First-principles data

ZnAuLa2 (P4/mmm) (+0.8% biaxial strain in the (001) plane) was studied in PET-OMat-S (machine-learned potential), where its cell volume per atom equals 27 Å^3/atom.